Calculations on Sn<sub>2</sub>Se<sub>3</sub> (R-3m) (on the lattice of Sn2Te3) with SCAN+rVV10 yield a calculated band gap of 0.0 eV.
Calculations on Bi<sub>4</sub>SeS<sub>3</sub>Te<sub>2</sub> (Pm) with HSE06+D3(BJ) yield a calculated band gap of 1.4 eV.
Calculations on ordered MgSe<sub>0.5</sub>Te<sub>0.5</sub> (P4/mmm) (+2.25% shear strain between [100] and [001]) with MS2 yield a calculated band gap of 1.0 eV.
With ωB97X, we obtain for Th4N4I3Br (I4mm) a calculated band gap of 8.7 eV.
Calculations on CdHgIn2F10 (P-1) (on the lattice of ZnHgIn2F10) with HSE yield a calculated band gap of 4.2 eV.
Calculations on InAl4P4As (R3m) (-1% uniaxial strain along [1-100]) with HSE yield a calculated band gap of 1.8 eV.
Calculations on Li2BaCaAs2 (P-3m1) with r²SCAN yield a calculated band gap of 1.0 eV.
Calculations on ZrSe<sub>2</sub>Br<sub>2</sub> (C2/m) with HSE06+D3 yield a calculated band gap of 2.1 eV.
With r²SCAN, we obtain for KNa<sub>2</sub>CaH<sub>5</sub> (Immm) a calculated band gap of 3.2 eV.
Calculations on L12 Pt<sub>3</sub>Ni (+4.5% shear strain between [110] and [001]) with r2SCAN+rVV10 yield a calculated band gap of 0.0 eV.
With revM11, we obtain for K<sub>2</sub>MgC<sub>2</sub>O<sub>6</sub> (R-3m) a calculated band gap of 12.0 eV.
With HSE, we obtain for NiSiO<sub>3</sub> (R-3) (on the lattice of NiGeO3) a calculated band gap of 4.8 eV.